DFT results

Q: What does HSE06-D3//r2SCAN+rVV10 give for MgCp2 adsorbed on Si(111), with one CH3 on each top Si atom (coverage 0.87 per nm², intact) (remark: not checked against measurements)?
A: The Ead (negative values indicate attraction to the surface) is -0.40 eV.

Q: What does RPBE//rev-vdW-DF2 give for the reaction Rh(Me-amd)(CO)2* + O* → Rh(CH3NC(CH3)NCH2)(CO)2* + OH* on Rh(111) (Me-amd: N,N'-dimethylacetamidinate)?
A: The energy barrier measured from the isolated adsorbed reactants is 1.35 eV.

Q: What does ωB97M-V//ωB97X-D3(BJ) give for the gas-phase dissociative ionization e⁻ + InH2(OiPr) → InH2⁺ + OiPr + 2 e⁻ (remark: not checked against measurements)?
A: The thermodynamic energy threshold E_thr at 0 K is 10.04 eV.

Task: estimate the LAK on r2SCAN geometries result for an O atom (bonded to 1 In and 2 Ga; 3.04 Å from the defect) at an O vacancy (charge +2; the missing O was bonded to 1 In and 2 Ga; nearest metals Ga at 1.9 Å, Ga at 2.0 Å, In at 2.6 Å, In at 3.0 Å and Zn at 3.5 Å) in amorphous InGaZnO4 of low density (5.24 g/cm³) (remark: such values missed their lab check; a learned potential made the glass).
Answer: ¹⁷O quadrupole coupling C_Q (eQV_zz/h) 5.66 MHz